Calculated properties

Calculations on CuInZrSeS$_{2}$ (Cmcm) with r2SCAN yield a bulk modulus −V(∂P/∂V) of 34.8 GPa.
With r2SCAN, we obtain for Al$_{2}$Si$_{2}$O$_{7}$ (C2/m) a bulk modulus −V(∂P/∂V) of 183 GPa.
Calculations on Bi$_{3}$Zn$_{2}$Ta$_{3}$O$_{14}$ (R$\bar{3}$m) with r2SCAN yield a bulk modulus −V(∂P/∂V) of 170 GPa.
With r2SCAN, we obtain for GaSbO$_{3}$ (Cc) a bulk modulus −V(∂P/∂V) of 31.9 GPa.